Simulation summary

r2SCAN+rVV10 predicts that vacancy-compensated Y-doped Pca2₁ Hf0.5Zr0.5O2, Y on 6.25% of cation sites and vacancies on 1.56% of O sites (epitaxial constraint: polar phase (001), biaxial strain -1%, orientation of lowest energy for this phase, 1 SQS, Hf15Zr15Y2O63) has a CN_eff(O) of 3.4 and an average bond length lav of O of 2.132 Å.

r²SCAN predicts that a Zn atom (bonded to 4 O; 2.43 Å from the defect) at interstitial H (charge +1; as a hydroxyl; nearest metals Zn at 2.4 Å, In at 2.6 Å, In at 2.7 Å, In at 2.8 Å and In at 2.8 Å) in amorphous InGaZnO4 (cooled at 3 K/ps) (remark: not checked against measurements; a learned potential made the glass; without the cell's charged background, about 0.2 eV higher per unit of positive charge; with the core hole its sign may differ) has an initial-state ΔBE(Zn 1s) vs. the Zn mean in the defect-free film of 0.03 eV and an initial-state zinc 1s core-electron binding energy minus that of the same atom without the defect of 0.15 eV.

HSE06 ΔSCF on r2SCAN geometries predicts that an In atom (with a share of the trapped electrons; neighbours O at 2.08, 2.23, 2.24 and 2.28 Å; nearest metal In at 2.78 Å; 2.01 Å from the defect) at an O vacancy holding one H (charge -1; as H on metal; the missing O was bonded to 3 In and 1 Zn; nearest metals In at 2.0 Å, In at 2.1 Å, Zn at 2.3 Å, In at 2.5 Å and Zn at 3.3 Å) in a-In–Ga–Zn–O with cation ratio In:Ga:Zn = 2:1:1 (remark: not checked against measurements; a learned potential made the glass; it may ionize in a larger cell; metals trap two of the electrons, and in HSE06 such forms are almost never as stable as charge +1; includes a lasting rearrangement of the glass; without the cell's charged background, about 0.2 eV higher per unit of positive charge) has an indium 3d core-level binding energy minus its mean value in the film without defects of -0.43 eV.

transition-state theory on r2SCAN+rVV10 predicts that one Ar atom in BPSG oxide with atomic ratios B/Si = 3/14 and P/Si = 2/14 (simulation cell Si28B6P4O75) (one cell's bottleneck, 5 Si/1 B/1 P/7 O ring, center 2.04 Å from nearest pristine-glass atom, min. contact 2.60 Å (Ar–O)) (remark: not checked against measurements; the glass is a bond-switching model; uncertain by an order of magnitude or more; a real film may be far more permeable) has a decadic logarithm of the gas permeability coefficient in mol·m⁻¹·s⁻¹·Pa⁻¹ for that cell at infinite dilution and 25 °C of -30.9, a decadic logarithm of the gas permeability coefficient in mol·m⁻¹·s⁻¹·Pa⁻¹ for that cell at infinite dilution and 200 °C of -24.6, a decadic logarithm of the gas permeability coefficient in mol·m⁻¹·s⁻¹·Pa⁻¹ for that cell at infinite dilution and 400 °C of -21.4 and a decadic logarithm of the gas permeability coefficient in mol·m⁻¹·s⁻¹·Pa⁻¹ for that cell at infinite dilution and 900 °C of -18.2.

ωB97M-V predicts that the gas-phase reaction SbI3 + NH3 → SbI2(NH2) + HI has a magnitude of the imaginary frequency at the transition state of 281 cm^-1, a length of the N-H bond being cleaved at the first-order saddle point of 1.604 Å, a length of the Sb-I bond being cleaved at the first-order saddle point of 3.802 Å, a transition-state I-H bond length (bond being formed) of 1.724 Å and a transition-state Sb-N bond length (bond being formed) of 2.065 Å.

HSE06 on r2SCAN geometries predicts that interstitial Co (Co_i) diffusion in Ti2N (P4_2/mnm) (remark: not checked against measurements; a hybrid on so coarse a k-mesh is unreliable in a metal) has a migration energy along [001] of 0.24 eV.

PBEsol on HSE06 geometries gives a complex of substitutional As on the Si site and substitutional F on the O site (AsSi–FO) in α-quartz SiO2 (charge -1, spin 1/2, about C1 symmetry, nucleus: F with 1 Si at 1.58 Å, part of the defect, 2.83 Å from the atom with the most spin) (remark: this charge is never the stable one; in a test radical the isotropic part was over 25% off the all-electron value) a ¹⁹F isotropic hyperfine interaction A_iso of 164 MHz and an anisotropic hf coupling A_aniso of ¹⁹F (A∥ = A_iso + 2A_aniso) of 12.7 MHz.

ωB97M-V//PBE0-D3(BJ) predicts that the gas-phase reaction Fe(C6H6)(dmbd) → Fe(C6H6) + dmbd (dmbd: 2,3-dimethylbutadiene) (remark: not checked against measurements; the functionals disagree widely; spin-contaminated) has a bond dissociation energy at 298 K (as an enthalpy) of 213.7 kJ mol⁻¹, a reaction Gibbs free energy at 298 K and 1 bar of 156 kJ mol⁻¹, a reaction Gibbs free energy at 500 K and 1 bar of 116 kJ mol⁻¹ and a reaction Gibbs free energy at 700 K and 1 bar of 76 kJ mol⁻¹.

RPBE on r2SCAN geometries predicts that substitutional silver on an tantalum site in a-Ta50N32O18 (site average) (remark: not checked against measurements; a learned potential made the glass; some hops differ from the host atom's; sites were chosen for an easy hop of the host's atom) has a vacancy binding energy, Eb, with a neighbouring Ta vacancy (positive if attractive) of 0.04 eV.

rev-vdW-DF2 predicts that Co_W+V_S defect complex in free-standing 2H-WS2 single layer (remark: such values missed their lab check) has a trap level Et − Ev (0/1+) of 0.29 eV, a trap depth Ec − Et (0/1+) of 1.57 eV, a (+1/0) charge transition level relative to the vacuum level of -5.64 eV, a trap level Et − Ev (1-/0) of 1.29 eV, a trap depth Ec − Et (1-/0) of 0.57 eV and a (0/-1) charge transition level relative to the vacuum level of -4.63 eV.

HSE predicts that interstitial H near the Si(111)/SiO2 interface (distance to interface 2 = 0.1 Å, in a-SiO2, CN(Si) = 2 at q = +1, CN(Si) = 1 at q = -1) (remark: one site in one model; this method missed its lab check; includes rebonding) has a mass-weighted distortion ΔQ (+1/-1) of 5.8 amu^½ Å.

r2SCAN + T-matrix and Boltzmann transport predicts that substitutional Be on the Al site (BeAl) in zincblende AlP (defect charge -1, concentration 1e20 cm⁻³, carrier-phonon scattering not included) (remark: this method missed its lab check on dopants that give free carriers; the defect's scattering is probably a little low) has an average phonon-defect scattering rate at 1 THz due to force-constant changes only of 0.0029 ns⁻¹, an average phonon-defect scattering rate at 1.5 THz due to force-constant changes only of 0.022 ns⁻¹, an average phonon-defect scattering rate at 2 THz due to force-constant changes only of 0.096 ns⁻¹, an average phonon-defect scattering rate at 3 THz due to force-constant changes only of 0.67 ns⁻¹, an average phonon-defect scattering rate at 4 THz due to force-constant changes only of 3.8 ns⁻¹ and an average phonon-defect scattering rate at 6 THz due to force-constant changes only of 4.1 ns⁻¹.

HSE gives substitutional N on the Si site (NSi) in zincblende Si0.5Ge0.5 (chemically ordered alloy, total spin moment of 0 μ_B in the +1 charge state and 1 μ_B in the 0 charge state) (remark: such barriers missed their lab check, and real ones can be far lower) an Eb (Marcus), electron capture, q = +1 of 1.78 eV, a classical barrier for hole capture at charge state 0 (configuration-coordinate diagram) of 1.55 eV and an activation barrier for capture of a hole at charge 0, Marcus model of 1.52 eV.

rev-vdW-DF2//r2SCAN+rVV10 predicts that the reaction SiH3* + H* → SiH2* + H2(g) (elimination from an adsorbed fragment; the group's H leaves with the other site's H, and its Si atom bonds to that site) at neighbouring atoms of two dimers in one row (Si-SiH3 and Si-H) on H/Si(001)-(2×1), H-covered everywhere but the reaction site (lateral cell area of 2.36 nm²) (remark: not checked against measurements) has an activation energy barrier (Ea) of 2.97 eV and a reverse reaction barrier relative to the adsorbed product state of 1.90 eV.

r²SCAN predicts that an O atom (neighbours Ga at 1.88 Å (which has 4 O), Ga at 1.98 Å (4 O), Zn at 2.03 Å (4 O); 2.73 Å from the defect) at interstitial H (charge -1; as H on metal; nearest metals Ga at 1.6 Å, Zn at 2.0 Å, Ga at 2.6 Å, Ga at 2.9 Å and Ga at 3.0 Å) in a-In–Ga–Zn–O with cation ratio In:Ga:Zn = 1:3:2 (remark: such values missed their lab check; a learned potential made the glass; usually not the lowest form at this charge) has a ¹⁷O quadrupole coupling C_Q (eQV_zz/h) of 5.08 MHz and an asymmetry ηQ of the quadrupole coupling tensor of 0.81.

ωB97M-V//ωB97X-D3(BJ) gives the gas-phase dissociation GeCl2(NEtMe)⁻ → GeCl2 + NEtMe⁻ (remark: not checked against measurements) a dissociation energy D_0 of 3.64 eV.

r2SCAN on r2SCAN+rVV10 geometries gives a C atom (bonded to 3 H and S) of intact adsorbed MeSO3H on (110) surface of molybdenum with a 2×1 superstructure of oxygen in threefold hollows at half-monolayer coverage (surface concentration Γ = 0.89 nm⁻²) (remark: at best metastable, as a reacted form is lower) a ground-state Bader charge of C of -0.20 e, a Bader charge of C with the core hole (hole charge included) of -1.17 e and a Bader electron gain ΔN of the adsorbate in response to core ionization (overestimates the transferred charge) of 0.25.

r²SCAN gives substitutional Pd on the Mg site (PdMg) in MgO (ground-state configuration in each charge state) (remark: the supercell may bias an open shell's anisotropy; not checked against measurements) a rate of change of formation energy with (001) in-plane biaxial tensile strain at charge 0 of -83 meV/% and a slope of defect formation energy vs. axial tensile strain, uniaxial stress in the [110] direction, q = 0 of -40 meV/%.

RPBE predicts that diffusion of the Si self-interstitial along the Σ11 (113)[1-10] symmetric tilt grain boundary in fluorite CoSi2 (remark: not checked against measurements; may depend on the cell's width) has a migration barrier along [1-10] of 1.12 eV and a migration barrier along [33-2] of 1.12 eV.

B2GP-PLYP-D3(BJ)//ωB97X-D3(BJ) gives the gas-phase ion-pair formation e⁻ + BMe(OMe)2 → BMe(OMe)⁺ + OCH3⁻ + e⁻ (remark: not checked against measurements) a thermochemical threshold at 0 K of 9.84 eV.

HISS + one-dimensional multiphonon theory with HSE06 coupling gives an interstitial H atom (H_i) in AlN (spin state with total moment 0 μB for defect charge +1 and 1 μB for defect charge 0, metastable form of the defect at charge 0) (remark: one charge is never the lowest (negative U); from an extrapolated curve; near or past the s-wave limit, so it only shows fast capture; such values missed their lab check badly, and real capture can be far faster) a direct multiphonon electron capture cross-section at 300 K, charge state +1 of 4.5e-13 cm².

r2SCAN+rVV10 gives the reaction H* + H* → H2(g) (recombinative desorption) at neighbouring atoms of two dimers in one row (Si-H and Si-H) on otherwise clean Si(001)-2×1, with one C atom as the first atom's partner in its dimer (2.36 nm² cell) a R(H-H) in the transition-state geometry, new bond of 0.94 Å, a TS bond length of the shorter of the two Si–H bonds that are cleaved of 1.89 Å, a R(Si-H) in the transition-state geometry, longer of the two bonds broken of 1.95 Å and a lower bound on the imaginary frequency of the transition state of 539 cm^-1.

r2SCAN ΔSCF on r2SCAN+rVV10 geometries predicts that a C atom (in C2H5; bonded to 2 H and C, and to 2 Ru of the surface) of the adsorbed product of the step ZnEt2 → ZnEt* + Et* on Ru(0001), with a quarter layer of O in hcp hollows (2×2) (coverage 0.99 per nm²) (remark: its lab check passed, but had no case like this; the product may have lower forms) has a C 1s binding energy (referenced to the Fermi level, calibrated to one measured line) of 283.78 eV.

rev-vdW-DF2 predicts that the fragmentation of cyclo[C(CH2CH3)(SiH)CHCHCHCH] into ethylcyclopentadienyl and SiH (all species adsorbed) on the Ru/Si-terminated (110) plane of RuSi in its CsCl-type phase (remark: this method missed its lab check) has an activation energy from the adsorbed reactant of 0.70 eV.